DFT results

We ran an optimally tuned hybrid (PBE-based) on the copper tantalum sulfide CuTaS3 in Pnma and found that its tuned amount of Fock exchange in the short range is 23.5 % and its WF spread Ω for the orbital used to tune the hybrid is 2.39 Å².